Crystal  Space group  Theory  Remark  ΔH$_{f}$ [eV atom⁻¹]
Ca4Ag3AuSb4  Imm2  hybrid DFT (HSE06)  -  -0.80
LaRuAsO  P4/nmm, No. 129  DFT (r2SCAN)  -  -2.10
NiCuIn intermetallic  Amm2, No. 38  AM05  -  0.05
beta-BaHfP$_{2}$O$_{8}$  -  hybrid DFT (HSE06)  -  -3.00
Cs2SrMnI4Br2  I4/mmm  DFT-LDA  doubtful: it includes the strain energy of another functional's geometry  -1.55
BaPd$_{2}$Al intermetallic  P6$_{3}$/mmc, No. 194  SCAN  -  -0.82
CaSe3  Cmcm  TM  -  -0.90
Al$_{2}$Ga$_{3}$N$_{4}$P  Imm2, No. 44  PET-OMat-S (machine-learned potential)  -  -0.67